Simulation summary

PET-OMAD-S (machine-learned potential) gives ordered Ga0.2Al0.8As [I-4m2, #119] a frequency of the lowest Γ-point optical mode (negative values denote imaginary frequencies) of 62.75 1/cm.
PET-OMat-S (machine-learned potential) gives FeCuCa2O3Se [P4/nmm, #129] a frequency of the lowest Γ-point optical mode (negative values denote imaginary frequencies) of -60.55 1/cm.
DFT (PBEsol) predicts that PtPd2Ga [P4/mmm] has a frequency of the lowest Γ-point optical mode (negative values denote imaginary frequencies) of 105.0 1/cm.
PET-MAD-S 1.6 (machine-learned potential) gives GaRu2La [Cmcm, #63] (remark: doubtful: it relaxed to a cell whose proportions differ from the given one's by over 8%) a frequency of the lowest Γ-point optical mode (negative values denote imaginary frequencies) of 52.88 1/cm.